Calculations on Pb4SnS3Se2 (No. 44) with HISS yield a theoretical largest energy gap near the Fermi level of 0.637 eV and a theoretical E_gap (HOMO-LUMO) of 0.637 eV.
With r2SCAN+rVV10, we obtain for W2O3I2Br2 (No. 1) an E_f of -1.42 eV atom⁻¹.
Calculations on HfCoIn5 intermetallic (No. 123) with r2SCAN meta-GGA yield a N(E) within ~0.4 eV of E_F of 0.435 states/eV per atom.
With GGA-PBEsol, we obtain for the (100) surface plane of TaNi5 intermetallic (No. 12) (11.4-Å-thick slab) a N(E) within ~0.2 eV of E_F of 1.011 states/eV per atom.